- Pt₁₅AgB₁₆ (Cm), isolated Ag impurity: r2SCAN dissolution energy of the dopant 1.23 eV, enthalpy of solution of the dopant at saturation 1.23 eV, volume change per dopant atom 0.6 Å^3, dopant–vacancy binding energy 0.55 eV
- TmCuS2 (Pnma), (011) surface: r2SCAN (remark: perhaps lowered by a distortion) surface energy σ 0.6 J/m^2
- Ca₃Ag₂Ga₉ (Pmmn): r2SCAN net magnetization 0.0 μB per atom
- ZrIn31Sb32 (P-43m): r2SCAN+rVV10 ρ 5.64 g/cm^3, ΔE vs. competing phases 31 meV/atom, energy of cohesion 2.96 eV per atom, D(EF) 0.01 per eV per atom